1. TiTaMo4 in P4/mmm: DFT-r2SCAN volume 16.0 Å³/atom
2. WV12N3 in R-3: DFT-r2SCAN volume 12.0 Å³/atom
3. Zr2CO2 in P-3m1: DFT-r2SCAN volume 12.0 Å³/atom
4. Au3Ag2K in P6/mmm: DFT-r2SCAN volume 21.4 Å³/atom